Crystal & System & Method & Remark & Result \\
\hline
Ru(0001) with a quarter monolayer of atomic oxygen adsorbed at hcp hollows in a (2×2) arrangement & N atom (bonded to 3 C, and to Ru of the surface; one of 2 alike) of intact adsorbed 1,3-dimethylimidazol-2-ylidene, coverage 0.99 × 10¹⁴ cm⁻² & r2SCAN on r2SCAN+rVV10 geometries & a bond of the surface opens & Bader charge of N (ground state) -1.17 e; Bader charge of N (with the core hole, counting its charge) -1.16 e; adsorbate's gain of Bader electrons with the core hole (which overstates the charge transfer) 0.78 \\
uncharged aqueous species [VOF$_2$(H$_2$O)$_3$] & distorted octahedral, S = 1/2 & B3LYP-D4/C-PCM with no outer waters & - & O-H bond length of the most positive H 0.972 Å; zero-point energy 211.2 kJ/mol; coordination number of V 6 \\
(2×1) Si(001) with H termination everywhere else & band of the Ge-H stretch of GeH bonded to Ge and two Si (one mode per cell) at the reacting site after the step NH3(g) → NH2* + H* (at the two atoms of one dimer (bare Ge and bare Ge)), 2.4 nm² per periodic cell & PBEsol & the product may have lower forms & harmonic wavenumber 2017 cm-1 \\
an O vacancy with added H near the interface of amorphous HfO2 on amorphous In2O3 & 6.5 Å into the amorphous In2O3 from interface 1 & r2SCAN & one site in one model; one charge is only metastable; the glass itself may hold the carrier; the passivant doesn't stay bonded at the defect; a nearby site is lower; a lower state of another sort isn't counted; its depth differs with its charge; the same calculation in HSE06 missed its lab check & transition level above valence band of amorphous In2O3 (+3/+1) 1.88 eV \\